First-principles data

According to rev-vdW-DF2, H₂O(ads) → OH(ads) + H(ads) on RuAl(110) with mixed Al/Ru termination has an oxygen-hydrogen distance in the activated complex (bond being broken) of 1.28 Å, an absolute value of the transition-state imaginary frequency, frozen slab of 1135 cm⁻¹, a net Bader charge of the adsorbate at the transition state of -0.47 e and a change in forward activation energy on including zero-point energy of -0.19 eV.